Simulation summary

With r2SCAN+rVV10//rev-vdW-DF2, we obtain for Co/Si-terminated CoSi$_2$(110) with adsorbed CH$_3$CHCHC(CH$_3$)O (remark: the same calculation in rev-vdW-DF2 missed its lab check on binding energies) an adsorption Gibbs free energy ΔG$_{ads}$(T, p) at T = 200 °C and p = 10 Pa, harmonic approximation of -0.89 eV, an adsorption Gibbs free energy ΔG$_{ads}$(T, p) at T = 300 °C and p = 10 Pa, harmonic approximation of -0.58 eV and an adsorption Gibbs free energy ΔG$_{ads}$(T, p) at T = 400 °C and p = 10 Pa, harmonic approximation of -0.27 eV.

With vdW-DF2, we obtain for N$_2$/Ti(0001), clean surface (molecular adsorption, coverage 0.84 nm⁻²) a shortest N(adsorbate)-Ti(surface) bond length of 1.97 Å.

Calculations on the reaction MoO(OH)I2* + H* → MoOI2* + H2O* on Mo(321) with r2SCAN+rVV10//rev-vdW-DF2 (remark: the same calculation in rev-vdW-DF2 missed its lab check; a bond is so stretched that an adsorbate may be little more than its pieces; the path may rise further; the barrier may be far too high, as the path may not begin at the reactant's lowest pose; only an estimate, as no saddle converged) yield an E$_{TS}$ − E$_{IS}$, with the reactants adsorbed separately as the initial state of 2.09 eV.

Calculations on the gas-phase dissociative ionization e⁻ + Ru(EtCp)Et(CO) → Ru(EtCp)Et⁺ + CO + 2 e⁻ with ωB97M-V//ωB97X-D3(BJ) (remark: not checked against measurements) yield a thermochemical onset at 0 K of 8.42 eV.

With ωB97X-D3(BJ), we obtain for an intermediate in the gas-phase formation of YHCl$_2$ and AlH$_2$Cl from YCl$_3$ and AlH$_3$ via ligand exchange (singlet state, after bond formation but before bond cleavage) a ΔS(298 K, 1 bar) relative to separated reactants of -137.1 J/(mol K), an Y···Al separation in the additional bonding contact between the reactants of 3.18 Å, a Mayer bond order of the additional Y–Al bond between the two reactants of 0.18 and an overall charge on the first reactant's atoms by Hirshfeld (stockholder) partitioning of 0.07 e.

Calculations on the aqueous equilibrium [Cr(C6H5N3)(H2O)5]³⁺ ⇌ [Cr(C6H5N3)(OH)(H2O)4]²⁺ + H⁺ (ligand, in any protonation state: benzotriazole) with ωB97M-V/SMD//B3LYP-D4 with 12 explicit outer waters (remark: this method missed its lab check; the method's mean absolute error on like measurements is 1.6 log units) yield a −log₁₀ K$_a$ (T = 25 °C) of 3.0 and a standard Gibbs free energy of reaction at 25 °C of 17.1 kJ/mol.

Calculations on a vacancy on Al's site in B3 aluminum antimonide (q = -3, defect density 1×10²⁰ cm⁻³, without phonon-carrier scattering) with HSE06 (partly with r2SCAN force constants) + T-matrix and Boltzmann transport (remark: the same calculation in r2SCAN missed its lab check on dopants that give free carriers; the defect's scattering is probably a little low; the change in the bonds probably reaches beyond the atoms calculated; from a small supercell, whose images affect the defect strongly; a lower structure may have been missed; this charge state may not be the stable one) yield a reduction in lattice thermal conductivity at 300 K of 73 % and a 1/κ$_{defective}$ − 1/κ$_{pristine}$ at 300 K of 39 m K/kW.

Calculations on VRh3 (Pm-3m) (r2SCAN structure) with r2SCAN+SOC yield a ballistic-limit conductance per cross-sectional area, current crossing the (001) plane of 0.836 ×10¹⁵ S/m², a ballistic-limit conductance per cross-sectional area, current crossing the (110) plane of 0.778 ×10¹⁵ S/m² and a ballistic-limit conductance per cross-sectional area, current crossing the (111) plane of 0.796 ×10¹⁵ S/m².

With ωB97M-V//ωB97X-D3(BJ), we obtain for the gas-phase dissociative ionization e⁻ + Ni(EtCp)2 → Ni(EtCp)⁺ + EtCp + 2 e⁻ (remark: not checked against measurements; a ground state's spin is unsure) a thermochemical onset at 0 K of 10.13 eV.

With ωB97M-V//PBE0-D3(BJ), we obtain for the gas-phase reaction Mo(Me-amd)3 → Mo(Me-amd)2 + Me-amd (Me-amd: N,N'-dimethylacetamidinato) (remark: not checked against measurements) a bond dissociation enthalpy (BDE) at 298 K of 343.9 kJ/mol, a Gibbs energy change on reaction at 298 K and 1 bar of 291 kJ/mol, a Gibbs energy change on reaction at 500 K and 1 bar of 250 kJ/mol and a Gibbs energy change on reaction at 700 K and 1 bar of 210 kJ/mol.

With DFT (r2SCAN), we obtain for SiO2 (P3121) (α-quartz structure, in hydrostatic tension) (remark: the structure may change to another form before the highest stress) a stiffness of the softest long-wavelength acoustic mode at 18% mean linear strain of 49.9 GPa.

Calculations on a Zn atom (neighbours O at 1.91, 1.96, 1.99 and 2.02 Å; nearest metal Zn at 3.07 Å; 2.67 Å from the defect) at interstitial H (charge +1; as a hydroxyl; nearest metals Zn at 2.5 Å, Zn at 2.7 Å, Zn at 2.8 Å, In at 2.9 Å and Ga at 3.6 Å) in amorphous InGaZnO_x (In/Ga/Zn molar ratio 4/2/3) with DFT (r2SCAN) (remark: not checked against measurements; a learned potential made the glass; without the cell's charged background, about 0.2 eV higher per unit of positive charge; with the core hole its sign may differ) yield an initial-state Zn 1s binding energy relative to the average for zinc in the defect-free film of 0.35 eV and an initial-state contribution to the Zn 1s binding energy shift, referenced to the same atom with no defect present of 0.33 eV.

With DFT (r2SCAN), we obtain for cation–anion codoped Pca2₁ Hf$_{0.5}$Zr$_{0.5}$O$_2$ (Y on 6.25% of cation sites, F on 3.12% of anion sites) (0 GPa, Hf$_{15}$Zr$_{15}$Y$_2$O$_{62}$F$_2$ quasirandom supercell, single configuration, single domain, 1-axis on the long axis, 3-axis on the polarization vector as defined from cubic fluorite) (remark: not checked against measurements) a d$_{33}$ of -1.7 pm/V, a d$_{31}$ of -3.5 pm/V, a d$_{32}$ of -2.3 pm/V, a d$_{15}$ of -3.5 pm/V, a d$_{24}$ of 7.4 pm/V and an effective d33,f of a film clamped by its substrate, along c of -3.42 pm/V.

Calculations on a single Al-for-Mo substitution 1.7 Å deep in the Si-terminated (10$\bar{1}$1) slab of hexagonal MoSi$_2$ (Al moves off-site on relaxation) with rev-vdW-DF2 yield a vertical offset of Al above the highest atoms of the clean substrate of -0.04 Å, a deviation of the aluminum atom from the regular lattice position of 1.83 Å, a nearest-neighbor Al–Si distance of 2.46 Å, a nearest-neighbor Al–Mo distance of 2.72 Å, a net Bader charge of Al of 1.31 e and a maximum displacement of the host atoms of 0.34 Å.

With PBEsol ΔSCF on r2SCAN+rVV10 geometries, we obtain for an O atom (in C2H3O2; bonded to C, and to Zr of the surface; one of 2 alike) of reacted acetic acid (split into C2H3O2 (on Zr) and H (on O)) on clean ($\bar{1}$11) face of ZrO$_2$ in the monoclinic phase (adsorbate coverage of 0.75 per nm²) (remark: its lab check passed, but had no case like this; other products may be lower) an O 1s binding energy (referenced to the vacuum level of the adsorbate-free surface, calibrated to one measured line) of 537.16 eV and an O 1s BE shift from the substrate signal of 1.83 eV.

Calculations on Fe on Al's site at the antiphase boundary on (110) in RuAl (Pm-3m) (with a shift of 1/2[1-11], after sliding sideways from the ideal structure) with PBEsol on r2SCAN geometries (remark: not checked against measurements) yield a segregation energy at the site closest to the fault plane (negative = bound) of 0.005 eV.

With ωB97M(2) with measured sublimation enthalpies, we obtain for the reaction IrH(PF3)4(g) + 6 H2(g) + 11/3 NH3(g) → Ir(s) + 11/6 N2(g) + 4 PH3(g) + 12 HF(g) (remark: the same calculation in ωB97M-V missed its lab check) an enthalpy of reaction at 298 K of 10.60 eV.

Calculations on an isolated pair of neutral Ne and Pt atoms (lowest electronic state found, the interaction energy over the bare nuclei's repulsion) with scalar-relativistic r2SCAN (remark: not checked against measurements; lacks spin-orbit coupling, which matters here) yield a screening function φ(1.5 Å) of 0.000977, a screening function φ(1.6 Å) of 0.000646, a screening function φ(1.8 Å) of 0.000316, a screening function φ(2 Å) of 0.000180, a screening function φ(2.2 Å) of 8.21e-05 and a screening function φ(2.4 Å) of 3.66e-05.

Calculations on Zn and V co-doped wurtzite AlN (33.3% and 16.7% of cation sites, respectively) (stress-free, Al$_{24}$Zn$_{16}$V$_8$N$_{48}$ SQS supercell, one configuration) with hybrid DFT (HSE06) (remark: the same calculation in r2SCAN+rVV10 missed its lab check) yield a high-frequency relative permittivity ε$_∞$ perpendicular to c of 5.76 and an electronic dielectric constant along [0001] of 6.09.

With harmonic transition-state theory on RPBE//rev-vdW-DF2, we obtain for the reaction Si2* → 2 Si* on Si-terminated MnP-type RhSi(011) (axes b < a < c) a log10 k$_{fwd}$ (s⁻¹) at 200 °C of 12.0, a log10 k$_{fwd}$ (s⁻¹) at 300 °C of 12.1, a log10 k$_{fwd}$ (s⁻¹) at 400 °C of 12.2 and a log10(k$_{rev}$/s⁻¹) at 300 °C, per site at unit coverages of 7.0.

With PBE0-D3(BJ)//ωB97X-D3(BJ), we obtain for the gas-phase dissociative ionization e⁻ + SnH(OMe)2 → Sn(OMe)2 + H⁺ + 2 e⁻ (remark: not checked against measurements) a thermochemical onset at 0 K of 14.56 eV.

Calculations on an O atom (neighbours In at 2.11 Å (which has 5 O), In at 2.18 Å (5 O), In at 2.28 Å (5 O), In at 2.46 Å (6 O)) in non-crystalline In-Zn oxide of metal composition In:Zn = 1:1 (quenched sample no. 3, free of defects, convolved with a 1 eV broadening function, energies calibrated on the observed peak of ZnO) with r2SCAN with a full core hole (remark: not checked against measurements; a learned potential made the glass) yield a σ$_{peak}$ (O K-edge absorption, 1st of 3 peaks) of 0.99 Mb, an absolute height of the 2nd of 3 peaks in the oxygen K-edge absorption spectrum of 0.94 Mb and a σ$_{abs}$ at the 3rd of 3 O K-edge peaks of 0.27 Mb.

With ωB97M(2)//PBE0-D3(BJ), we obtain for the gas-phase reaction [Y(NEtMe)3]2 → 2 Y(NEtMe)3 (remark: not checked against measurements) an enthalpy of dissociation at 298 K of 246.4 kJ/mol.

With DFT (PBEsol), we obtain for L21 Ni$_2$TaGa (at the r2SCAN equilibrium geometry) (remark: the lattice has imaginary phonons at 295 K in one or more functionals) an average Fermi velocity of 4.14 ×10⁵ m/s.